Simulation summary

CoCrS2Br2 (Pmm2), two-dimensional (2D) nanosheet, 1L by rev-vdW-DF2 (remark: doubtful) → work function φ 5.96 eV